Simulation summary

[PBE] intermetallic LuV₄Sn₂ [Pnnm]: unit-cell parameter a = 7.572 Å, cell parameter along the b axis = 7.621 Å, c lattice constant = 4.558 Å
[PBE] BaSrHf₂O₆ (barium strontium hafnium oxide) [P4/mmm]: unit-cell parameter a = 4.180 Å, c lattice constant = 8.360 Å, theoretical density = 7.707 g/cm³, average nearest-neighbor distance = 2.254 Å
[PBEsol] CoNi₃Si₈ (cobalt nickel silicide) [Pm3̄m]: unit-cell parameter a = 5.367 Å, theoretical density = 4.937 g/cm³, average nearest-neighbor distance = 2.313 Å
[rev-vdW-DF2] MnTiO2Br2 [Pmm2]: unit-cell parameter a = 3.442 Å, cell parameter along the b axis = 3.787 Å, c lattice constant = 8.587 Å, theoretical density = 4.371 g/cm³, average nearest-neighbor distance = 2.175 Å